Relaxed structures from a DFT study of Cd on Al's site at the threading edge (a-type) dislocation in AlN (P63mc)

They can include metastable forms and reference structures, such as a clean host or a free molecule. Learned potentials proposed many of the starting structures, and made any amorphous part.

The defect in the dipole's cell (Al339CdN340, net moment 1 μB), relaxed in r2SCAN:
680
Lattice="26.4386 0 -0.0002 1.6211 26.9622 -0.0001 0 0 9.9566" pbc="T T T"
Al 21.032 19.051 0.036
N 8.998 9.056 1.82
N 22.232 16.191 1.844
N 23.613 18.937 1.827
N 18.896 0.196 1.897
N 22.174 0.153 1.901
N 25.464 0.237 1.898
N 2.35 0.406 1.896
N 15.564 0.383 1.897
N 5.671 0.583 1.897
N 12.248 0.576 1.897
N 8.961 0.664 1.898
N 20.555 2.819 1.894
N 23.792 2.824 1.895
N 0.621 2.917 1.896
N 17.304 2.908 1.897
N 3.935 3.085 1.897
N 13.997 3.091 1.898
N 7.295 3.296 1.899
N 10.644 3.304 1.9
N 18.999 5.521 1.893
N 22.179 5.473 1.891
N 25.367 5.507 1.892
N 2.152 5.626 1.896
N 15.791 5.649 1.898
N 5.444 5.841 1.904
N 12.504 5.872 1.906
N 8.985 6.244 1.932
N 20.662 8.185 1.884
N 23.727 8.169 1.883
N 17.622 8.295 1.885
N 26.784 8.253 1.883
N 3.347 8.438 1.88
N 14.64 8.486 1.881
N 6.228 8.726 1.856
N 11.773 8.765 1.856
N 22.205 10.87 1.876
N 25.194 10.911 1.875
N 19.227 10.965 1.879
N 1.704 11.092 1.877
N 16.296 11.168 1.881
N 4.607 11.347 1.872
N 13.392 11.393 1.872
N 7.5 11.607 1.857
N 10.494 11.623 1.857
N 20.741 13.612 1.871
N 23.695 13.56 1.865
N 26.616 13.741 1.872
N 17.844 13.86 1.882
N 3.079 13.999 1.876
N 14.923 14.058 1.878
N 6.004 14.22 1.871
N 11.993 14.246 1.871
N 8.997 14.304 1.869
N 25.115 16.36 1.86
N 19.392 16.551 1.887
N 1.552 16.655 1.877
N 16.456 16.73 1.881
N 4.49 16.862 1.876
N 13.505 16.899 1.878
N 7.485 16.972 1.875
N 10.504 16.984 1.876
N 21.044 19.239 1.898
N 26.378 19.298 1.872
N 18.075 19.383 1.887
N 2.887 19.495 1.877
N 15.091 19.546 1.88
N 5.915 19.618 1.88
N 12.049 19.646 1.881
N 8.981 19.671 1.881
N 24.045 21.765 1.9
N 27.379 22.027 1.891
N 16.862 22.139 1.891
N 4.173 22.197 1.889
N 7.368 22.301 1.888
N 10.539 22.327 1.888
N 13.698 22.272 1.889
N 22.137 24.424 1.917
N 25.49 24.503 1.902
N 18.75 24.641 1.897
N 2.397 24.701 1.895
N 15.438 24.837 1.893
N 5.693 24.867 1.893
N 8.949 24.963 1.893
N 12.183 24.954 1.893
N 19.979 22.001 1.972
Al 18.916 2.008 2.472
Al 22.172 1.963 2.475
Al 25.441 2.038 2.475
Al 2.309 2.199 2.475
Al 15.615 2.182 2.474
Al 5.644 2.384 2.475
Al 12.289 2.381 2.474
Al 8.97 2.477 2.475
Al 20.578 4.619 2.476
Al 23.779 4.621 2.477
Al 0.564 4.71 2.478
Al 17.368 4.708 2.477
Al 3.836 4.872 2.48
Al 14.107 4.882 2.48
Al 7.189 5.083 2.501
Al 10.748 5.098 2.497
Al 19.106 7.317 2.481
Al 22.19 7.267 2.48
Al 25.282 7.301 2.48
Al 1.915 7.415 2.483
Al 16.057 7.443 2.483
Al 4.917 7.606 2.485
Al 13.075 7.637 2.485
Al 7.752 7.913 2.488
Al 10.263 7.941 2.494
Al 20.69 9.975 2.481
Al 23.712 9.956 2.479
Al 26.721 10.043 2.48
Al 17.701 10.092 2.482
Al 3.24 10.233 2.478
Al 14.764 10.288 2.479
Al 6.141 10.502 2.474
Al 11.866 10.538 2.475
Al 9.001 10.754 2.472
Al 22.206 12.645 2.478
Al 19.229 12.75 2.481
Al 25.201 12.687 2.477
Al 1.702 12.883 2.476
Al 16.319 12.971 2.478
Al 4.608 13.135 2.475
Al 13.402 13.18 2.477
Al 7.52 13.358 2.477
Al 10.482 13.372 2.477
Al 23.715 15.314 2.475
Al 20.724 15.375 2.481
Al 26.632 15.521 2.474
Al 17.86 15.664 2.481
Al 3.084 15.791 2.476
Al 14.932 15.85 2.478
Al 6.016 15.994 2.477
Al 11.984 16.02 2.478
Al 8.998 16.073 2.477
Al 22.24 17.902 2.468
Al 25.088 18.121 2.467
Al 1.478 18.449 2.476
Al 19.493 18.37 2.487
Al 16.534 18.523 2.478
Al 4.436 18.646 2.476
Al 13.544 18.685 2.475
Al 7.462 18.752 2.476
Al 10.51 18.764 2.476
Al 22.73 20.45 2.47
Al 25.849 21.033 2.46
Al 18.368 21.151 2.46
Al 2.619 21.266 2.467
Al 15.239 21.333 2.463
Al 5.802 21.4 2.471
Al 12.104 21.432 2.472
Al 8.961 21.455 2.473
Al 23.845 23.586 2.467
Al 20.382 23.746 2.489
Al 27.22 23.809 2.469
Al 17.038 23.923 2.459
Al 4.086 23.982 2.471
Al 7.342 24.09 2.472
Al 10.562 24.118 2.472
Al 13.781 24.062 2.469
Al 22.15 26.269 2.471
Al 25.454 26.317 2.472
Al 18.81 26.448 2.459
Al 2.345 26.492 2.473
Al 15.489 26.633 2.47
Al 5.665 26.66 2.472
Al 8.951 26.762 2.472
Al 12.208 26.753 2.472
N 7.72 7.828 4.342
N 10.293 7.844 4.344
N 9.003 10.724 4.329
N 23.723 15.289 4.348
N 22.232 17.851 4.323
N 25.078 18.105 4.336
N 18.914 2.032 4.385
N 22.171 1.981 4.386
N 25.443 2.062 4.384
N 2.311 2.228 4.385
N 15.612 2.214 4.384
N 5.649 2.412 4.39
N 12.284 2.408 4.39
N 8.97 2.501 4.39
N 20.58 4.632 4.381
N 23.778 4.635 4.38
N 0.561 4.728 4.381
N 17.372 4.724 4.382
N 3.832 4.894 4.386
N 14.111 4.903 4.387
N 7.209 5.118 4.393
N 10.736 5.128 4.394
N 19.112 7.315 4.373
N 22.19 7.269 4.373
N 25.278 7.302 4.372
N 1.902 7.409 4.37
N 16.072 7.432 4.371
N 4.887 7.583 4.363
N 13.108 7.611 4.364
N 23.713 9.949 4.367
N 20.688 9.965 4.368
N 26.727 10.031 4.366
N 17.695 10.075 4.369
N 3.247 10.214 4.365
N 14.76 10.266 4.368
N 6.146 10.475 4.355
N 11.863 10.508 4.355
N 22.204 12.632 4.362
N 19.214 12.728 4.366
N 25.214 12.671 4.361
N 1.718 12.863 4.364
N 16.307 12.949 4.37
N 4.624 13.114 4.363
N 13.39 13.159 4.364
N 7.53 13.338 4.353
N 10.477 13.352 4.353
N 20.708 15.347 4.357
N 26.644 15.503 4.359
N 17.851 15.642 4.371
N 3.095 15.771 4.365
N 14.924 15.834 4.369
N 6.024 15.979 4.363
N 11.978 16.005 4.364
N 8.998 16.061 4.361
N 19.496 18.337 4.374
N 1.47 18.431 4.365
N 16.544 18.516 4.372
N 4.433 18.637 4.369
N 7.461 18.748 4.369
N 13.545 18.676 4.371
N 10.509 18.76 4.37
N 22.649 20.532 4.385
N 25.817 21.04 4.391
N 18.408 21.167 4.385
N 2.605 21.272 4.383
N 15.249 21.334 4.374
N 5.796 21.408 4.379
N 12.107 21.437 4.377
N 8.96 21.462 4.377
N 23.842 23.6 4.394
N 20.373 23.756 4.406
N 27.216 23.831 4.386
N 17.038 23.948 4.38
N 4.085 24.004 4.383
N 7.342 24.108 4.382
N 10.563 24.133 4.381
N 13.782 24.077 4.382
N 22.143 26.284 4.39
N 25.454 26.341 4.388
N 2.347 26.521 4.385
N 18.805 26.491 4.374
N 5.668 26.688 4.385
N 15.486 26.662 4.385
N 8.953 26.784 4.385
N 12.207 26.775 4.385
Al 5.434 5.85 4.941
Al 12.519 5.88 4.939
Al 8.991 6.3 4.861
Al 9 8.996 4.942
Al 18.889 0.228 4.963
Al 22.169 0.175 4.961
Al 25.467 0.266 4.962
Al 2.353 0.437 4.963
Al 15.558 0.421 4.962
Al 5.674 0.607 4.961
Al 12.246 0.6 4.961
Al 8.962 0.683 4.96
Al 20.554 2.839 4.962
Al 23.792 2.843 4.962
Al 0.621 2.942 4.961
Al 17.303 2.932 4.96
Al 3.935 3.112 4.959
Al 13.997 3.117 4.959
Al 7.296 3.323 4.953
Al 10.644 3.328 4.953
Al 19.003 5.53 4.961
Al 22.18 5.483 4.963
Al 25.364 5.519 4.961
Al 2.143 5.638 4.957
Al 15.801 5.658 4.956
Al 20.663 8.182 4.966
Al 23.727 8.167 4.966
Al 26.782 8.248 4.966
Al 17.625 8.286 4.966
Al 3.342 8.424 4.965
Al 14.647 8.469 4.965
Al 6.232 8.692 4.956
Al 11.769 8.727 4.957
Al 19.219 10.949 4.969
Al 22.204 10.859 4.969
Al 25.202 10.898 4.968
Al 1.716 11.074 4.966
Al 16.286 11.148 4.966
Al 4.622 11.324 4.963
Al 13.381 11.369 4.965
Al 7.513 11.578 4.961
Al 10.485 11.593 4.962
Al 23.702 13.541 4.969
Al 20.73 13.59 4.972
Al 26.631 13.723 4.966
Al 17.83 13.836 4.967
Al 3.098 13.976 4.964
Al 14.909 14.038 4.967
Al 6.019 14.199 4.965
Al 11.981 14.226 4.966
Al 8.999 14.287 4.964
Al 22.231 16.16 4.968
Al 25.118 16.343 4.965
Al 19.384 16.516 4.97
Al 1.562 16.633 4.965
Al 16.45 16.716 4.971
Al 4.499 16.845 4.967
Al 13.498 16.884 4.969
Al 7.489 16.961 4.967
Al 10.502 16.973 4.967
Al 23.572 18.917 4.959
Al 21.076 19.11 4.997
Al 26.351 19.273 4.969
Al 18.096 19.374 4.984
Al 2.873 19.483 4.971
Al 15.097 19.538 4.972
Al 5.911 19.615 4.969
Al 12.052 19.642 4.968
Al 8.981 19.669 4.967
Al 24.038 21.778 4.964
Al 27.369 22.04 4.966
Al 4.169 22.211 4.966
Al 16.851 22.157 4.971
Al 7.368 22.312 4.965
Al 10.541 22.335 4.965
Al 13.704 22.278 4.966
Al 22.144 24.456 4.971
Al 25.493 24.532 4.963
Al 2.398 24.729 4.964
Al 18.71 24.72 4.972
Al 5.695 24.89 4.964
Al 15.432 24.862 4.965
Al 8.951 24.98 4.963
Al 12.184 24.97 4.963
Al 19.862 22.113 5.104
N 6.228 8.726 6.835
N 11.773 8.766 6.834
N 8.998 9.056 6.799
N 4.608 11.347 6.85
N 7.5 11.607 6.836
N 10.494 11.623 6.836
N 20.741 13.611 6.849
N 23.696 13.558 6.844
N 6.004 14.22 6.849
N 11.993 14.246 6.85
N 8.997 14.304 6.847
N 22.235 16.186 6.824
N 25.114 16.362 6.84
N 23.611 18.947 6.818
N 18.08 19.387 6.848
N 18.892 0.199 6.88
N 22.172 0.154 6.874
N 25.464 0.237 6.875
N 2.35 0.406 6.874
N 15.56 0.395 6.873
N 5.671 0.582 6.875
N 12.247 0.578 6.875
N 8.961 0.664 6.877
N 20.555 2.821 6.873
N 23.791 2.824 6.872
N 0.621 2.917 6.873
N 17.303 2.91 6.875
N 3.935 3.085 6.875
N 13.996 3.094 6.876
N 7.294 3.296 6.878
N 10.643 3.305 6.879
N 18.999 5.521 6.871
N 22.179 5.473 6.869
N 25.367 5.507 6.87
N 2.152 5.625 6.875
N 15.79 5.649 6.876
N 5.444 5.841 6.882
N 12.503 5.874 6.884
N 8.985 6.244 6.91
N 20.662 8.185 6.862
N 23.727 8.169 6.862
N 17.622 8.296 6.863
N 26.784 8.253 6.861
N 3.347 8.438 6.858
N 14.64 8.486 6.859
N 22.205 10.87 6.854
N 25.195 10.91 6.853
N 19.227 10.965 6.857
N 1.704 11.092 6.855
N 16.296 11.169 6.859
N 13.392 11.393 6.85
N 26.616 13.742 6.851
N 17.844 13.86 6.86
N 3.08 13.999 6.854
N 14.923 14.059 6.856
N 19.391 16.549 6.862
N 1.553 16.656 6.855
N 16.456 16.734 6.857
N 4.49 16.862 6.854
N 13.505 16.899 6.856
N 7.485 16.972 6.854
N 10.504 16.984 6.854
N 21.048 19.215 6.865
N 26.378 19.298 6.85
N 2.886 19.495 6.856
N 15.092 19.549 6.861
N 5.915 19.618 6.858
N 12.05 19.646 6.859
N 8.981 19.67 6.859
N 24.038 21.767 6.881
N 19.996 22.007 6.891
N 27.375 22.026 6.872
N 16.853 22.146 6.857
N 4.172 22.197 6.868
N 7.368 22.301 6.866
N 10.539 22.327 6.866
N 13.699 22.271 6.865
N 22.147 24.43 6.875
N 25.49 24.503 6.88
N 2.397 24.7 6.874
N 18.717 24.682 6.866
N 15.432 24.842 6.872
N 5.693 24.867 6.872
N 8.948 24.962 6.871
N 12.182 24.954 6.872
Al 22.238 17.901 7.437
Al 25.084 18.126 7.448
Al 22.658 20.467 7.401
Al 25.835 21.032 7.435
Al 2.616 21.265 7.445
Al 5.801 21.4 7.449
Al 23.839 23.588 7.444
Al 20.363 23.747 7.447
Al 27.218 23.808 7.447
Al 17.035 23.927 7.449
Al 4.086 23.982 7.449
Al 13.78 24.061 7.45
Al 25.453 26.318 7.448
Al 18.915 2.011 7.454
Al 22.172 1.963 7.452
Al 25.441 2.039 7.453
Al 2.309 2.199 7.454
Al 15.613 2.187 7.454
Al 5.644 2.384 7.454
Al 12.288 2.383 7.453
Al 8.969 2.477 7.453
Al 20.578 4.62 7.455
Al 23.779 4.621 7.455
Al 0.564 4.71 7.456
Al 17.368 4.709 7.456
Al 3.836 4.872 7.458
Al 14.105 4.884 7.458
Al 7.189 5.083 7.48
Al 10.747 5.099 7.476
Al 19.106 7.318 7.459
Al 22.19 7.268 7.458
Al 25.282 7.301 7.458
Al 1.915 7.415 7.461
Al 16.057 7.444 7.461
Al 4.917 7.606 7.463
Al 13.075 7.638 7.463
Al 7.752 7.913 7.467
Al 10.263 7.941 7.472
Al 20.69 9.975 7.459
Al 23.712 9.956 7.458
Al 26.721 10.043 7.458
Al 17.7 10.092 7.459
Al 3.24 10.233 7.456
Al 14.764 10.288 7.457
Al 6.141 10.502 7.452
Al 11.866 10.538 7.453
Al 9.001 10.754 7.45
Al 22.206 12.645 7.456
Al 19.228 12.75 7.458
Al 25.202 12.687 7.455
Al 1.702 12.883 7.455
Al 16.318 12.971 7.456
Al 4.608 13.135 7.453
Al 13.402 13.181 7.455
Al 7.52 13.358 7.455
Al 10.482 13.372 7.456
Al 23.716 15.312 7.453
Al 20.723 15.375 7.458
Al 26.632 15.522 7.453
Al 17.859 15.664 7.456
Al 3.084 15.792 7.454
Al 14.933 15.852 7.456
Al 6.016 15.994 7.456
Al 11.985 16.02 7.456
Al 8.998 16.073 7.456
Al 1.477 18.45 7.454
Al 19.495 18.371 7.454
Al 16.54 18.528 7.459
Al 4.435 18.646 7.454
Al 13.545 18.685 7.455
Al 7.462 18.752 7.454
Al 10.51 18.765 7.454
Al 18.39 21.165 7.456
Al 15.243 21.336 7.455
Al 12.105 21.433 7.451
Al 8.961 21.455 7.451
Al 7.341 24.09 7.45
Al 10.562 24.118 7.45
Al 22.15 26.266 7.453
Al 2.345 26.492 7.451
Al 18.8 26.458 7.461
Al 15.488 26.637 7.45
Al 5.665 26.66 7.451
Al 8.951 26.762 7.451
Al 12.208 26.754 7.45
N 25.279 7.303 9.35
N 1.902 7.41 9.348
N 16.072 7.432 9.349
N 4.887 7.583 9.341
N 13.108 7.61 9.342
N 7.719 7.828 9.321
N 10.292 7.843 9.322
N 23.713 9.949 9.345
N 20.688 9.964 9.347
N 26.727 10.031 9.344
N 17.694 10.074 9.347
N 3.246 10.215 9.344
N 14.759 10.265 9.346
N 6.146 10.475 9.333
N 11.862 10.507 9.333
N 9.003 10.724 9.308
N 22.204 12.631 9.34
N 19.213 12.726 9.344
N 25.213 12.671 9.339
N 1.717 12.864 9.343
N 16.304 12.944 9.347
N 4.623 13.114 9.341
N 13.387 13.156 9.342
N 7.529 13.338 9.331
N 10.476 13.352 9.331
N 20.706 15.343 9.335
N 23.722 15.291 9.327
N 26.641 15.507 9.337
N 17.842 15.629 9.348
N 3.094 15.772 9.344
N 14.916 15.825 9.347
N 6.023 15.979 9.341
N 11.975 16.004 9.342
N 8.997 16.061 9.34
N 22.223 17.854 9.301
N 25.065 18.113 9.317
N 1.465 18.432 9.344
N 4.431 18.637 9.348
N 7.459 18.748 9.348
N 13.538 18.674 9.349
N 10.506 18.76 9.348
N 22.62 20.568 9.343
N 18.287 21.08 9.319
N 20.43 23.94 9.32
N 18.913 2.034 9.364
N 22.18 1.994 9.363
N 25.445 2.065 9.362
N 2.312 2.228 9.363
N 15.611 2.212 9.365
N 5.649 2.412 9.368
N 12.284 2.407 9.369
N 8.97 2.5 9.369
N 20.58 4.633 9.359
N 23.781 4.639 9.358
N 0.562 4.729 9.359
N 17.372 4.723 9.361
N 3.832 4.894 9.364
N 14.111 4.903 9.365
N 7.209 5.118 9.371
N 10.736 5.128 9.373
N 19.112 7.314 9.351
N 22.19 7.269 9.351
N 19.469 18.305 9.351
N 16.521 18.488 9.352
N 25.809 21.042 9.369
N 2.603 21.272 9.361
N 15.236 21.338 9.361
N 5.795 21.408 9.357
N 12.103 21.438 9.356
N 8.958 21.462 9.355
N 23.844 23.616 9.376
N 27.216 23.832 9.365
N 17.048 23.942 9.366
N 4.085 24.004 9.362
N 7.342 24.108 9.36
N 10.563 24.134 9.36
N 13.782 24.079 9.361
N 22.173 26.327 9.371
N 25.46 26.347 9.366
N 2.348 26.522 9.363
N 18.797 26.488 9.372
N 5.668 26.688 9.364
N 15.486 26.659 9.364
N 8.953 26.784 9.363
N 12.207 26.775 9.364
Al 8.991 6.3 9.839
Cd 20.409 21.778 9.752
Al 18.891 0.224 9.932
Al 22.182 0.192 9.941
Al 25.47 0.269 9.94
Al 2.354 0.438 9.941
Al 15.561 0.413 9.94
Al 5.674 0.608 9.939
Al 12.248 0.597 9.938
Al 8.963 0.683 9.938
Al 20.555 2.839 9.939
Al 23.796 2.849 9.94
Al 0.623 2.943 9.939
Al 17.302 2.93 9.938
Al 3.936 3.112 9.938
Al 13.998 3.115 9.937
Al 7.296 3.323 9.931
Al 10.644 3.327 9.931
Al 19.003 5.529 9.939
Al 22.18 5.484 9.94
Al 25.365 5.521 9.939
Al 2.144 5.639 9.935
Al 15.801 5.657 9.935
Al 5.434 5.85 9.919
Al 12.519 5.879 9.917
Al 20.663 8.181 9.945
Al 23.727 8.168 9.944
Al 26.782 8.249 9.944
Al 17.625 8.286 9.945
Al 3.342 8.424 9.943
Al 14.647 8.468 9.944
Al 6.232 8.692 9.934
Al 11.769 8.726 9.935
Al 9 8.996 9.92
Al 19.218 10.947 9.947
Al 22.204 10.859 9.947
Al 25.202 10.899 9.946
Al 1.716 11.075 9.944
Al 16.285 11.145 9.945
Al 4.622 11.324 9.941
Al 13.38 11.368 9.943
Al 7.513 11.578 9.939
Al 10.484 11.593 9.94
Al 23.702 13.541 9.947
Al 20.729 13.587 9.95
Al 26.63 13.725 9.944
Al 17.826 13.829 9.945
Al 3.097 13.977 9.943
Al 14.906 14.033 9.945
Al 6.019 14.199 9.943
Al 11.98 14.225 9.944
Al 8.998 14.287 9.942
Al 22.229 16.158 9.944
Al 25.114 16.347 9.942
Al 19.371 16.497 9.948
Al 1.561 16.634 9.944
Al 16.441 16.704 9.949
Al 4.498 16.845 9.946
Al 13.496 16.883 9.946
Al 7.488 16.961 9.945
Al 10.501 16.973 9.945
Al 23.553 18.933 9.924
Al 26.344 19.274 9.948
Al 2.871 19.483 9.948
Al 15.093 19.538 9.944
Al 5.909 19.615 9.947
Al 12.049 19.643 9.946
Al 8.979 19.669 9.945
Al 24.043 21.795 9.933
Al 27.368 22.042 9.941
Al 16.886 22.136 9.938
Al 4.168 22.211 9.944
Al 7.367 22.312 9.943
Al 10.54 22.336 9.943
Al 13.703 22.279 9.943
Al 22.136 24.502 9.935
Al 25.494 24.539 9.94
Al 2.398 24.73 9.942
Al 18.769 24.666 9.931
Al 5.695 24.89 9.942
Al 15.444 24.854 9.938
Al 8.951 24.98 9.941
Al 12.185 24.97 9.941
Al 18.068 19.36 9.952
